Simulation summary

Ni1 Y1, (001) film, about 11 Å thick, with Si for the outermost Ni
functional: DFT-PBEsol
near-Fermi-level density of states (DOS, window half-width ≈ 0.2 eV): 0.843 states/eV per atom

tetragonal Ag1 Ti2 (1 1 0) surface (I4/mmm, no. 139), 12.1 Å film
functional: LDA (VWN)
near-Fermi-level density of states (DOS, window half-width ≈ 0.2 eV): 1.347 states/eV per atom